First-principles data

Task: estimate the AM05 result for Al₃PdSr (#42).
Answer: calculated Eg 0.0 eV

Task: estimate the WC result for IrPdCuGa (F-43m) (-2% biaxial strain in the (001) plane).
Answer: calculated Eg 0.0 eV

Task: estimate the r2SCAN result for Ti2Bi (I4/mmm) (+1% biaxial strain in the (100) plane).
Answer: calculated Eg 0.0 eV

Task: estimate the PBEsol+D3(BJ) result for InGaAlAs3 (P3m1) (-1.5% uniaxial strain along [0001]).
Answer: calculated Eg 0.4 eV